{"formula": "Be3CdS2Se2", "sg": "R3m", "xc": "DFT-PBEsol", "density ρ [g cm⁻³]": 4.195, "avg. NN distance rNN [Å]": 2.186, "length of lattice vector a [Å]": 3.653, "c [Å]": 37.14, "mean Cd-site bond distance (CN = 4) [Å]": 2.554}
{"formula": "Mo3ReTe8", "sg": "Pmm2", "xc": "rev-vdW-DF2", "formation energy [eV/atom]": -0.1}
{"formula": "K2TaNbO6", "sg": "R3m, no. 160", "case": "-1.5% (0001) biaxial strain", "xc": "rev-vdW-DF2", "remark": "doubtful", "harmonic average of the effective mass of holes over crystal directions [mₑ]": 1.509}
{"formula": "Cd3HgTe4", "sg": "P3m1, no. 156", "xc": "HSE06@PBE", "calculated direct band gap [eV]": 0.860, "experiment": "Cd0.75Hg0.25Te (alloy, F-43m): optical gap = 1.03 eV (film, electrodeposited, annealed at 300 C, optical absorption)"}
{"formula": "CuPt-ordered InGaAs2", "sg": "R3m, no. 160", "xc": "SevenNet-0+D3(BJ) (machine-learned potential)", "single-crystal elastic constant C44 [GPa]": 15.29}
{"formula": "MgCdHg3ZnTe6", "sg": "P1, no. 1", "case": "uniaxial strain ∥ [010]: +3.6%", "xc": "DFT (LDA)", "energy difference ΔE with respect to the unstrained lattice [meV atom⁻¹]": 5.588, "uniaxial stress σ (positive in tension) [GPa]": 1.595}
{"formula": "ZnAl", "sg": "R-3m, no. 166", "xc": "DFT-PBE", "density ρ [g cm⁻³]": 4.825, "avg. NN distance rNN [Å]": 2.818, "length of lattice vector a [Å]": 2.818, "c [Å]": 13.87, "mean Zn-site bond distance (CN = 12) [Å]": 2.822}
{"formula": "TaCoAl4", "sg": "R-3m", "xc": "AM05", "DOS within ~0.2 eV of EF [states/eV per atom]": 0.645}